[DFT (PBEsol)] Ca2Rh (I4/mcm): N(E) within ~0.2 eV of EF = 0.577 states/eV per atom, G_VRH = 22.54 GPa, Hill Young's modulus EH = 58.53 GPa, stiffness matrix element C11 = 83.03 GPa, stiffness matrix element C12 = 39.62 GPa, stiffness matrix element C13 = 26.06 GPa
[DFT (r2SCAN)] ZrGa₂Al₃, film, in (001) orientation,, ~12 Å thick, indexed on the ordered crystal's axes, outermost Al replaced by In: N(E) within ~0.2 eV of EF = 0.314 states/eV per atom
[DFT (r2SCAN)] tetragonal VPd₂Ag(110) slab (P4/mmm, no. 123), d_slab = 7.8 Å (remark: doubtful): N(E) within ~0.2 eV of EF = 0.826 states/eV per atom
[mTASK] trigonal Zr₂Ni₄GaSb(101̄0) slab (P3̄m1, no. 164), d_slab = 3.6 Å: N(E) within ~0.2 eV of EF = 0.573 states/eV per atom
[DFT (r2SCAN)] monoclinic HfTa₂Te₆ (C2/m, no. 12), two-dimensional (2D) nanosheet, 2 ML: N(E) within ~0.2 eV of EF = 0.568 states/eV per atom
[r2SCAN+D3(BJ)] tetragonal Cu₂VS₄ (P4̄2m, no. 111), two-dimensional (2D) nanosheet, 2 ML: N(E) within ~0.2 eV of EF = 0.813 states/eV per atom
[hybrid DFT (HSE06)] MoGeO2 (R-3m): N(E) within ~0.2 eV of EF = 0.262 states/eV per atom, average vF = 6.831 10⁵ m/s
[hybrid DFT (HSE06)] tetragonal LaCoGe₃ (I4mm, no. 107): N(E) within ~0.2 eV of EF = 0.277 states/eV per atom
[DFT (r2SCAN)] rhombohedral BaPdCuSi(112̄0) slab (R3m, no. 160), d_slab = 8.4 Å: N(E) within ~0.2 eV of EF = 0.587 states/eV per atom
[DFT (PBEsol)] tetragonal TaPt₈ (I4/mmm, no. 139): N(E) within ~0.2 eV of EF = 0.855 states/eV per atom
[hybrid DFT (HSE06)] tetragonal Sn₄PSe₃(100) slab (I4/mmm, no. 139), d_slab = 5.8 Å (remark: doubtful): N(E) within ~0.2 eV of EF = 0.316 states/eV per atom
[DFT (LDA)] Mg6MnGa2, (10-10) film, about 14 Å thick (on the ordered crystal's own axes), with Al for the outermost Ga: N(E) within ~0.2 eV of EF = 0.592 states/eV per atom, spin polarization near EF = -37.07 %, maximum local spin moment = 3.822 μB
[r2SCAN+SOC] rhombohedral CoNiCu₂(112̄0) slab (R3̄m, no. 166), d_slab = 3.7 Å: N(E) within ~0.2 eV of EF = 0.628 states/eV per atom, maximum local spin moment = 2.028 μB, maximum absolute m_orb over all atomic sites = 0.092 μB
[DFT (PBEsol)] trigonal Co₂NiCu₃(112̄0) slab (P3m1, no. 156), d_slab = 3.7 Å: N(E) within ~0.2 eV of EF = 1.058 states/eV per atom, spin polarization near EF = -68.21 %, maximum local spin moment = 1.941 μB
[hybrid DFT (HSE06)] VMo3Ga2C2 (P3m1), (11-20) surface, 7.5 Å film: N(E) within ~0.2 eV of EF = 0.459 states/eV per atom
[vdW-DF-cx] tetragonal Ba₅Sr₄(100) slab (I4/mmm, no. 139), d_slab = 7.2 Å: N(E) within ~0.2 eV of EF = 0.727 states/eV per atom
[DFT (r2SCAN)] orthorhombic Nd₂Ni₂Al (Immm, no. 71): N(E) within ~0.2 eV of EF = 1.026 states/eV per atom, spin polarization near EF = 32.27 %, maximum local spin moment = 2.871 μB
[DFT (PBEsol)] trigonal BaSr₂Ca₄ (P3m1, no. 156): N(E) within ~0.2 eV of EF = 1.352 states/eV per atom, G_VRH = 7.30 GPa, Hill Young's modulus EH = 18.69 GPa, stiffness matrix element C11 = 24.24 GPa, stiffness matrix element C12 = 12.02 GPa, stiffness matrix element C13 = 4.95 GPa
[hybrid DFT (HSE06)] Y₅Ir₂, film, in (001) orientation,, film thickness ~7 Å: N(E) within ~0.2 eV of EF = 0.747 states/eV per atom
[DFT (PBEsol)] orthorhombic ordered In₀.₈Ga₀.₂Te(001) slab (Immm, no. 71), d_slab = 10.8 Å: N(E) within ~0.2 eV of EF = 0.424 states/eV per atom
[DFT (r2SCAN)] orthorhombic VCo₅(010) slab (Cmmm, no. 65), d_slab = 10.5 Å (remark: doubtful): N(E) within ~0.2 eV of EF = 0.920 states/eV per atom, spin polarization near EF = -31.62 %, maximum local spin moment = 1.712 μB
[DFT (LDA)] tetragonal VPd (P4/nmm, no. 129): N(E) within ~0.2 eV of EF = 1.035 states/eV per atom
[DFT (r2SCAN)] Sr₃Au₂Ge₂, film, in (001) orientation,, ~14 Å thick, indexed on the ordered crystal's axes, outermost Sr replaced by Na: N(E) within ~0.2 eV of EF = 0.570 states/eV per atom
[DFT (PBEsol)] AgSn (I4/m), (100) surface, 5.3 Å film (remark: doubtful): N(E) within ~0.2 eV of EF = 0.540 states/eV per atom
[hybrid DFT (HSE06)] monoclinic LaSc₂Rh₉(100) slab (C2/m, no. 12), d_slab = 12.6 Å: N(E) within ~0.2 eV of EF = 0.566 states/eV per atom
[rev-vdW-DF2] cubic PdCuZnAl(110) slab (F4̄3m, no. 216), d_slab = 10.6 Å (remark: doubtful: the k-mesh, or the interpolation on it, may be too coarse): N(E) within ~0.2 eV of EF = 0.322 states/eV per atom
[DFT (PBEsol)] orthorhombic TaNiSi(100) slab (Pnma, no. 62), d_slab = 6.2 Å: N(E) within ~0.2 eV of EF = 0.938 states/eV per atom
[hybrid DFT (HSE06)] Au2Sn3 (R-3c): N(E) within ~0.2 eV of EF = 0.368 states/eV per atom
[DFT (PBEsol)] orthorhombic Ag₇Cu(100) slab (Cmmm, no. 65), d_slab = 15.5 Å: N(E) within ~0.2 eV of EF = 0.269 states/eV per atom
[TM] orthorhombic NbCo₃ (Pmmn, no. 59): N(E) within ~0.2 eV of EF = 0.970 states/eV per atom, spin polarization near EF = -32.97 %, maximum local spin moment = 0.812 μB
[r2SCAN+SOC] monoclinic SrRhBi(010) slab (P2₁/m, no. 11), d_slab = 9.0 Å: N(E) within ~0.2 eV of EF = 0.584 states/eV per atom
[hybrid DFT (HSE06)] hexagonal CoIn₈(101̄0) slab (P6̄2m, no. 189), d_slab = 6.7 Å (remark: doubtful): N(E) within ~0.2 eV of EF = 0.558 states/eV per atom